| compound | symmetry | case | functional | remark | result |
|---|---|---|---|---|---|
| In(SeO4)(OH) | P-1 | start: r²SCAN | GW (G₀W₀@r2SCAN) | - | calculated band gap 6.1 eV |
| lutetium platinum silicide Lu2PtSi3 | P6/mmm | - | r2SCAN meta-GGA | - | bulk modulus 123 GPa |
| RbNaTa2O6 | P4/mmm | - | an optimally tuned hybrid with spin-orbit coupling | - | calculated band gap 3.9 eV |
| Na2NbSi4O11 | I4/m | (100) facet | r2SCAN meta-GGA | - | ionization potential 5.7 eV |
| Ba20OTe19 | P-1 | - | r2SCAN+rVV10 | - | shear modulus 17 GPa; Young's modulus 43 GPa |
| Fe2Co4ZnAl intermetallic | P4/mmm | - | r2SCAN meta-GGA | - | density 8.03 g/cm³; energy above competing phases 51 meV/atom; cohesive energy 4.38 eV/atom; states at Fermi level 0.65 per eV per atom |
| lithium tungsten oxide LiWO3 | R3c | - | r2SCAN meta-GGA | - | formation energy -2.3 eV/atom |
| cesium tin oxide Cs6SnO | R3m | - | r2SCAN+rVV10 | the magnetic order is undecided | largest atomic moment 0.74 μB; magnetisation 0.05 T; size of the spin polarisation at Fermi level 72 %; lead of parallel spins over the best other order 3 meV per magnetic atom |